Simulation summary

- HfNb2B6 in P6/mmm: DFT-r2SCAN (ρλ)_max (worst transport axis) 8.92 ×10⁻¹⁶ Ω m²
- C10H7N3O5Zn in Cc: r2SCAN+rVV10 Zn 3d orbital occupancy per atom 9.9, VBM-referenced center of mass of the occupied Zn 3d partial DOS -4.02 eV, C 2p orbital occupancy per atom 2.6, VBM-referenced center of mass of the occupied C 2p partial DOS -4.90 eV, O 2p orbital occupancy per atom 4.8, VBM-referenced center of mass of the occupied O 2p partial DOS -2.98 eV
- VWIr2 in Cmmm: DFT-r2SCAN total DOS at the Fermi energy calculated with SOC 0.75 per eV per atom, atomisation energy per atom including spin-orbit effects 6.66 eV atom⁻¹
- ZnFeP2O7 in P21/c: DFT-HSE06 highest Fe on-site moment magnitude within atom-centered spheres 3.47 μ_B
- LaAu4ZnAl2 in R-3m: DFT-r2SCAN formation enthalpy -0.56 eV atom⁻¹
- NaSc(SeO3)2 in Pnma: r2SCAN shifted to the HSE06 gap refractive index n_a at 589 nm 1.79, refractive index at 589 nm for light polarized along b 1.91, refractive index n_c at 589 nm 1.87
- PdTe4 in Pmna: r2SCAN+rVV10 absorption cross section per unit volume of a small sphere in water from 400 to 700 nm 15 μm²/μm³, absorption cross section per unit volume of a small sphere in water from 700 to 1350 nm 3.7 μm²/μm³
- Cs3Ag2NpBr9 in P-3m1: DFT-HSE06 calculated electronic band gap 1.25 eV
- brannerite-type magnesium metavanadate in C2/m: DFT-r2SCAN bulk modulus 59 GPa
- C10H10Cl2N2O8 in P2_1/c: r2SCAN+rVV10 energy separation ΔE to the next valence band 0.00 eV
- Hf2Pt9Zn in P4/mmm: DFT-r2SCAN Hf 5d orbital occupancy per atom 2.9, occupied Hf 5d band centre relative to E_F -3.80 eV, Pt 5d orbital occupancy per atom 9.0, occupied Pt 5d band centre relative to E_F -3.51 eV, Zn 3d orbital occupancy per atom 10, occupied Zn 3d band centre relative to E_F -7.00 eV
- Sr3Tl5 in Cmcm: DFT-r2SCAN L* 85, a* 1, yellowness (b*) 4, metric chroma C*_ab 4
- ZrIr6Zn5 in Cmmm: DFT-r2SCAN ⟨V_Bader⟩(Zr) 11.0 Å3, ⟨V_Bader⟩(Ir) 18.3 Å3, ⟨V_Bader⟩(Zn) 9.9 Å3
- CrIrF6 in R-3: r2SCAN+U hole effective mass in the ab plane 7.8 m_e, m_h* (∥ c) 8.0 m_e
- Ag3Ga2Al in Pmmn: DFT-r2SCAN calculated electronic band gap 0.00 eV
- Mg2BiS in R-3m: DFT-r2SCAN Bi 6s partial density of states at the Fermi level per eV per Bi atom 0.013, Bi 6p partial density of states at the Fermi level per eV per Bi atom 0.73, S 3p partial density of states at the Fermi level per eV per S atom 0.010
- KScGeBr6 in P-31c: r2SCAN+rVV10 shifted to the HSE06 gap lowest photon energy with direct absorption coefficient α_dir ≥ 1 μm⁻¹ 3.83 eV, calculated onset energy in excess of the band gap E_g 0.00 eV, lowest photon energy with direct absorption coefficient α_dir ≥ 10 μm⁻¹ 3.83 eV, direct contribution to the absorption coefficient at 589 nm 0.00 per μm, ideal solar cell efficiency for a 0.5 μm thick absorber with direct absorption only 0.2 %
- MnPtCuGa in F-43m: DFT-r2SCAN wavelength at the reflectance minimum 440 nm, reflectivity at the bottom of the spectral dip 34 %
- URu2Zn20 in Fd-3m: DFT-r2SCAN Fermi-level density of states 0.30 per eV per atom
- In15Bi in P-6m2: DFT-r2SCAN volume per atom 26.9 A^3/atom
- CuSnGeTe3 in P2_1/m, recoil-free γ-ray resonance absorption by tin-119: r2SCAN+rVV10 Sn isomer shift relative to CaSnO3 or SnO2 3.27 mm/s, nuclear quadrupole splitting of Sn 0.34 mm/s, electric field gradient V_zz at Sn -4.05 ×10²¹ V/m², electric field gradient asymmetry η at the tin nucleus 0.33
- Sr3Al2HfO9 in P-3m1: DFT-r2SCAN Fermi-level density of states 0.33 per eV per atom
- Fe3InSnS2 in R-3m: DFT-r2SCAN plasma frequency 3.10 eV, RMS Fermi velocity 4.49 ×10⁵ m/s, bulk resistivity × electron mean free path 29.2 ×10⁻¹⁶ Ω m², minimum unscreened plasma frequency 1.93 eV, maximum plasma frequency 3.55 eV, ρ_0λ along the best axis 23.0 ×10⁻¹⁶ Ω m²
- BaCa2Sb2 in P-3m1: r2SCAN+rVV10 shifted to the HSE06 gap calculated onset energy in excess of the band gap E_g 0.42 eV, lowest photon energy with direct absorption coefficient α_dir ≥ 10 μm⁻¹ 2.43 eV, direct contribution to the absorption coefficient at 589 nm 0.00 per μm, ideal solar cell efficiency for a 0.5 μm thick absorber with direct absorption only 14.8 %
- CH4N4O2 in Fdd2: r2SCAN+rVV10 energy above the hull (EAH) 365 meV/atom, cohesive energy per atom 4.08 eV atom⁻¹, calculated density 1.88 g/cm3
- C16H6F10N2 in P-1: r2SCAN+rVV10 bulk modulus 14 GPa
- Na2Cu2PuTe4 in C2/m: r2SCAN+rVV10 minimum Cu–Te interatomic distance 2.63 Å, minimum Pu–Te interatomic distance 3.04 Å, minimum Na–Te interatomic distance 3.22 Å
- SrCaCu10 in Pmmm: DFT-r2SCAN formation enthalpy -0.08 eV atom⁻¹
- Rb3Li2MgF9 in P-3m1: DFT-r2SCAN volume per atom 13.8 A^3/atom
- Sc5Ga2Ge2 in Cmce: DFT-r2SCAN Fermi-level density of states 0.45 per eV per atom
- Ta2NbW in P4/mmm: DFT-r2SCAN magnitude of the Nb quadrupole coupling constant 3.49 MHz, highest Nb NQR frequency 0.581 MHz, electric field gradient V_zz at W -2.60 ×10²¹ V/m², electric field gradient asymmetry η at the tungsten nucleus 0.00
- Hf4TiPd in P4/mmm: DFT-r2SCAN shear elastic modulus 29.7 GPa, Young's modulus 81.6 GPa, Poisson's ratio 0.37, calculated density 11.9 g/cm3, bulk modulus under hydrostatic loading 96.9 GPa, universal anisotropy factor A_U 18